According to r2SCAN+rVV10, CO₂ on a Si₀.₅Ge₀.₅(100) slab with Si-bound OH and Ge-bound H on each dimer, on alternating sides of the row (associative (non-dissociative) adsorption at 0.82 nm⁻²) (remark: one random arrangement of the alloy; at best metastable, as a reacted form is lower in r2SCAN+rVV10) has a total Bader charge summed over the adsorbate atoms, net of nuclear charge of -0.02 e and an adsorption-induced change in vacuum level, ΔE_vac of 0.10 eV.
At the RPBE//rev-vdW-DF2 level, the reaction Mo((CH3)3CN)2(N(CH3)2)2(NH3)* → Mo((CH3)3CN)2(N(CH3)2)2* + NH3* on Mo/N-terminated β-Mo2N(001) (remark: this method puts whole depositions too far uphill; the program warned about an electronic state) shows an energy of reaction with all species adsorbed separately of -1.16 eV.
At the r2SCAN+rVV10 level, (2,4-dimethylpentadienyl)(ethylcyclopentadienyl)ruthenium adsorbed on α-cristobalite SiO2(101) with 2.4 OSiMe3 and 2.4 OH per nm² (coverage 0.61 per nm², intact) (remark: not checked against measurements; distant slab atoms move, so it may depend on the cell's size; one of several forms of this termination) shows an adsorption energy (negative if bound) of -0.59 eV.
According to B2GP-PLYP-D3(BJ)//ωB97X-D3(BJ), gaseous SnCpCl3 (name: trichloro(cyclopentadienyl)tin) (remark: not checked against measurements) has a first vertical ionization energy of 9.02 eV, a first adiabatic ionization energy of 8.56 eV, a vertical electron affinity of 0.83 eV, an electron affinity E(optimized neutral) − E(optimized anion) of 2.08 eV and a negative-ion vertical detachment energy of 3.35 eV.
According to LAK on r2SCAN geometries, an In atom (bonded to 7 O; 3.89 Å from the defect) at interstitial H (charge -1; as H on metal; nearest metals Ga at 1.7 Å, In at 2.0 Å, In at 2.7 Å, Ga at 3.0 Å and In at 3.6 Å) in amorphous oxide of In and Ga in the atomic ratio 1:1 (remark: such values missed their lab check, which had only other elements; a learned potential made the glass; usually not the lowest form at this charge) has a C_Q(¹¹⁵In) of -347 MHz.
According to PBE0-D3(BJ)//ωB97X-D3(BJ), the dissociation of an isolated AgCl(PH₃) molecule into Ag(PH₃) and Cl⁻ upon capture of a free electron (remark: not checked against measurements) has a thermochemical threshold at 0 K of 0.74 eV.
According to r2SCAN+rVV10, defective monoclinic ZrO₂ (P21/c) containing non-charge-compensated O vacancies, 1.56% of O sites (clamping: polar-phase (111) plane at +2% biaxial strain, orientation: lowest in energy for this phase, cell: Zr₃₂O₆₃) has a crystal volume per cation-sublattice site of 33.86 Å³ and an average in-plane normal stress, (σ1 + σ2)/2, tension positive of -1.7 GPa.
According to HSE06 on r2SCAN geometries, an In atom (neighbours O at 2.16, 2.17, 2.18, 2.20 and 2.31 Å; nearest metal Ga at 2.97 Å; 2.13 Å from the defect) at an O vacancy (charge +1; the missing O was bonded to 1 In, 1 Ga and 2 Zn; nearest metals Ga at 1.6 Å, In at 2.1 Å, Zn at 2.2 Å, Zn at 2.9 Å and Zn at 2.9 Å) in amorphous mixed oxide of indium, gallium and zinc in the atomic proportions 5:1:6 (remark: a learned potential made the glass; it may ionize in a larger cell; this form is never the stable one in HSE06) has a s contribution to the local spin moment in the PAW sphere of 0.054 electrons, a p-projected spin density integrated over the atomic PAW sphere of 0.043 electrons and an on-site d spin population (PAW sphere) of 0.013 electrons.
At the r2SCAN+rVV10 level, the ligand transfer F* + SiHCl(CH3)2 → Cl* + SiHF(CH3)2, which hands Cl to a top Al atom (originally bonded to 5 F) on α-AlF3(01-12) at its fivefold site (1.92 nm² cell) shows a zero-point energy correction to the activation barrier, relative to the adsorbed state of -0.01 eV, a zero-point energy correction to the transition-state energy, relative to the separated reactants of 0.03 eV and a ZPE contribution to the adsorption energy of the unreacted adsorbed state of 0.03 eV.
At the DFT-HSE06 level, an O vacancy near the interface of amorphous ZrO2 on amorphous Al2O3 (3.1 Å into the amorphous ZrO2 from interface 2, at a site bonded to 2 Zr, Fermi level at the VBM of amorphous ZrO2, against O2 molecules) (remark: one site in one model; not checked against measurements) shows a formation energy for a defect charge of +1 of 2.16 eV.
According to r2SCAN+rVV10, interstitial silver (Agᵢ) in alpha-tin monoxide in P4/nmm has a Bader charge on Ag for defect charge state q = +1 of -0.18 e.
At the PBEsol on rescaled r2SCAN geometries level, a pair of substitutional Al and S atoms on the Cu sublattice of Cu (copper) in Fm3̄m (108-site supercell, pair separation 3.72 Å, lattice-site separation 3.57 Å, 4 common host neighbors) (remark: the same calculation in r2SCAN missed its lab check on indium's pairs in Cu and Ag) shows an E_bind (> 0 attractive, < 0 repulsive) of -0.024 eV.
According to HSE06-D3(BJ)//r2SCAN+rVV10, the reaction [C2F3O2]* + Mo(CO)6 → [C2F3O2]Mo(CO)5* + CO at a full inhibitor layer of CF3COOH (bound by CF3COOH + NH2* → C2O2F3* + NH3; 3.4 per nm²) on amorphous Si3N4 with 4.3 NH2 and 4.3 NH per nm² (1.16 nm² cell) (remark: not checked against measurements; its edge-sharing tetrahedra may be unusually reactive; one patch of a glass that a learned potential made; the slab has a lower form) has a transition-state energy relative to the separated reactants of 0.93 eV, a ΔE‡ (from the adsorbed state) of 1.41 eV, a reaction energy from the separated reactants to the adsorbed products of 0.70 eV and an overall reaction energy, separated reactants to separated products of 0.71 eV.
According to rev-vdW-DF2, SiIN(CH3)2 adsorbed on Si-terminated ZrSi2(021) (axes c < a < b) (remark: this method missed its lab check) has a formation energy w.r.t. CH₄(g), NH₃(g), SiH₄(g), HI(g) and H₂(g) of -0.56 eV.
According to ωB97M-V//ωB97X-D3(BJ), gaseous IrS3⁻ (triplet, anion of: iridium trisulfide) (remark: the singlet is spin-contaminated, so the true gap is probably about twice this) has a relative electronic energy of the singlet (triplet = 0) of 0.31 eV.
At the scalar-relativistic CCSD(T) level, an isolated pair of neutral V and Ni atoms (lowest electronic state found, relative to the separate atoms) (remark: not checked against measurements) shows an interaction energy at a separation of 0.25 Å of 7117.7 eV, an interaction energy at a separation of 0.3 Å of 4568.1 eV, an interaction energy at a separation of 0.35 Å of 3096.4 eV, an interaction energy at a separation of 0.4 Å of 2196.9 eV, an interaction energy at a separation of 0.45 Å of 1576.4 eV and an interaction energy at a separation of 0.5 Å of 1099.9 eV.
According to r2SCAN+rVV10, initially bare wurtzite ZnO(10-10), after adsorbing 1.5 HF per nm² (1.34 nm² cell) has a vacuum-level shift ΔE_vac from the unmodified surface, with the slab-interior potential as reference of 0.58 eV.
At the RPBE//rev-vdW-DF2 level, the reaction Ir(Me-amd)(CO)2* + H* → Ir(CO)2* + HMe-amd* on Ir(111) (HMe-amd: N,N'-dimethylacetamidine, Me-amd: N,N'-dimethylacetamidinate) (remark: DFT didn't follow the whole path) shows an ETS − EIS, with the reactants adsorbed separately as the initial state of 1.78 eV.
According to PBE0-D3(BJ), gaseous ZnCl(OtBu) has a dipole moment of 2.00 D, an E_HOMO of -7.69 eV, a calculated E_LUMO − E_HOMO of 6.56 eV, a vibrational zero-point energy of 332.0 kJ/mol, a S° at T = 298 K of 405 J/(mol K) and an ω of the strongest IR band (harmonic) of 1222 cm^-1.
According to HSE06 on r2SCAN geometries, an O atom (bonded to 4 Zn; 3.06 Å from the defect) at interstitial H (charge -1; as a hydroxyl; nearest metals Zn at 2.2 Å, Ga at 2.3 Å, Zn at 2.5 Å, Zn at 2.6 Å and Zn at 2.7 Å) in amorphous oxide of Ga and Zn in the atomic ratio 1:5 (remark: such values missed their lab check; a learned potential made the glass; metals trap two of the electrons, and in HSE06 such forms are almost never as stable as charge +1; includes a lasting rearrangement of the glass; the sign means little, as η is near 1) has a ¹⁷O NMR quadrupolar coupling parameter C_Q of 1.69 MHz.
At the HSE06-D3(BJ)//r2SCAN+rVV10 level, the reaction O-H* + O-HfCl3* → (O)2HfCl2* + HCl (later ligand exchange; following O-H* + HfCl4 → O-HfCl3* + HCl; the grafted Hf is bonded to one O and one OH of the surface) on Si(100)-(2×1):OH,H with one OH and one H per dimer and the OH groups aligned along one side of the row (surface cell area 1.18 nm²) (remark: r2SCAN+rVV10 missed its lab check on barriers) shows an activation barrier of 0.69 eV, a reverse barrier height with respect to the products in their adsorbed state of 0.35 eV and a max(Ej − Ei) over all states i and later states j of the reaction path, including the desorbed state of 0.81 eV.
According to r2SCAN+rVV10, the reaction O-H* + O-Hf(NMe2)3* → (O)2Hf(NMe2)2* + HNMe2 (later ligand exchange; following O-H* + Hf(NMe2)4 → O-Hf(NMe2)3* + HNMe2; the grafted Hf is bonded to two O of the surface) on hydroxylated monoclinic HfO₂(1̄11) with 2.3×10¹⁴ cm⁻² terminal and 2.3×10¹⁴ cm⁻² bridging OH groups (surface cell area 1.31 nm²) (remark: not checked against measurements) has a net reaction energy to the desorbed, separated products of 1.82 eV, a reaction energy to infinitely separated products (best site among those sampled) of 1.17 eV, a reaction energy to the adsorbed products, before desorption of 0.64 eV and an energy needed to release the adsorbed product into the gas phase of 1.18 eV.
According to HSE06 on r2SCAN geometries, an O atom (bonded to 3 In and 1 Ga; 2.62 Å from the defect) at an O vacancy holding one H (charge +1; as H on metal; the missing O was bonded to 2 In and 1 Ga; nearest metals Ga at 1.8 Å, In at 2.3 Å, In at 2.4 Å, Ga at 3.3 Å and In at 3.4 Å) in low-density amorphous InGaZnO₄ (5.24 g/cm³) (remark: such values missed their lab check; a learned potential made the glass) has a ¹⁷O NMR quadrupolar coupling parameter C_Q of -1.80 MHz.
At the DFT-r2SCAN level, a Zn atom (bonded to 4 O; to 5 O without the defect; 3.88 Å from the defect) at an O vacancy (charge +2; the missing O was bonded to 2 In, 1 Ga and 1 Zn; nearest metals In at 2.1 Å, In at 2.3 Å, Ga at 2.4 Å, Zn at 2.9 Å and Ga at 3.3 Å) in amorphous mixed oxide of indium, gallium and zinc in the atomic proportions 3:1:2 (remark: such values missed their lab check; a learned potential made the glass; includes a lasting rearrangement of the glass) shows a ⁶⁷Zn NMR quadrupolar coupling parameter C_Q of -18.4 MHz and a quadrupole asymmetry parameter η of 0.83.
According to PBE0-D3(BJ)/SMD//B3LYP-D4, the oxidation of the Ge–H bond in the SiGe cluster model Ge(SiH₃)(OH)₂–H by H₂O₂ in aqueous solution (single-step oxidation in 1 M etchant, 3 extra water molecules treated explicitly) (remark: this method missed its lab check) has a G_rel of the reactant complex (RC) at 25 °C, with the infinitely separated reactants set to zero of 14.0 kJ/mol, a free energy barrier from the separated reactants at 25 °C for forming Ge–O and H–O bonds and breaking Ge–H and O–O bonds with transfer of 4 H of 124.4 kJ/mol and a relative free energy of the product complex (PC) at 25 °C, with the sum of the isolated reactants set to zero of -364.9 kJ/mol.
According to DFT-PBEsol, wurtzite AlN with Ca on 18.8% of the cation sites and compensating vacancies on 6.25% of the N sites (stress-free, one quasi-random Al39Ca9N45 cell) (remark: the same calculation in r2SCAN+rVV10 missed its lab check) has an ε∞ perpendicular to c of 5.23 and a high-frequency relative permittivity ε∞ along c of 5.50.
According to transition-state theory on r2SCAN+rVV10, the reaction Si-O + HF → Si-F + H-O of one molecule with one Si-O bond in fluorosilicate glass (SiOF) with 7% F (modelled as Si36F8O68) (at one 1.63 Å bond picked for a low transition state, with the attacked Si bonded to 4 O, and the leaving O to 2 Si at an angle of 132° to the bond) (remark: not checked against measurements; the glass is a bond-switching model; the highest of 2 saddles; no tunnelling or back reaction) has a log10(A/s⁻¹) at 25 °C (ZPE term included in A) of 12.7, a log10(k/s⁻¹) at 400 °C, with the molecule already next to the bond of 3.9, a lg r at 400 °C (reaction frequency r per bond in s⁻¹, gas uptake equilibrated at 1 bar) of 1.3, a log10(A/s⁻¹) at 400 °C (ZPE term included in A) of 11.9, a log10(k/s⁻¹) at 900 °C, with the molecule already next to the bond of 7.0 and a lg r at 900 °C (reaction frequency r per bond in s⁻¹, gas uptake equilibrated at 1 bar) of 3.1.
According to CCSD(T)//ωB97X-D3(BJ), gaseous Co(O)H2 (name: dihydridooxocobalt) (remark: not checked against measurements; spin-contaminated; a species has a lower, rearranged form; the neutral has a lower form) has a first vertical ionization energy of 9.57 eV and a vertical electron affinity of 2.03 eV.
At the PBEsol ΔSCF on r2SCAN+rVV10 geometries level, a surface Ti atom (bonded to 8 Si, and to F of the adsorbate; 0.1 Å above the adsorbate-free surface's top heavy atom; one of 3 alike) beside reacted SF6 (split into F3S (on Si) and 3 × F (on Ti)) on bare C54-TiSi2(001) (coverage 0.64 per nm²) (remark: its lab check passed, but had no case like this; the thin slab distorts; the surface is metastable, as it has a lower form; other products may be lower) shows a Ti 2p3/2 BE shift from the substrate signal of 1.03 eV.
At the a collision-limit estimate on PBE0-D3(BJ) level, the gas-phase reaction GeMe3(NHtBu) → GeMe3 + NHtBu (remark: not checked against measurements) shows an upper-bound log10 k(p→∞) at 200 °C, with k in s⁻¹ of -16.3, an upper-bound log10 k(p→∞) at 300 °C, with k in s⁻¹ of -10.0 and an upper-bound log10 k(p→∞) at 400 °C, with k in s⁻¹ of -5.6.
According to scalar-relativistic r2SCAN, a single gas-phase pair of neutral Si and Hg atoms (lowest electronic state found, unrestricted calculation) has a net unpaired electron count at an internuclear distance of 2 Å of 2, a net unpaired electron count at an internuclear distance of 2.2 Å of 2 and a net unpaired electron count at an internuclear distance of 2.4 Å of 2.
According to scalar-relativistic r2SCAN, a single gas-phase pair of neutral Xe and W atoms (lowest state found, E_int/Vnn, with Vnn the nuclear repulsion energy) (remark: not checked against measurements) has a screening function of the repulsive pair potential at 0.9 Å of 0.00779, a screening function of the repulsive pair potential at 1 Å of 0.00558 and a screening function of the repulsive pair potential at 1.1 Å of 0.00403.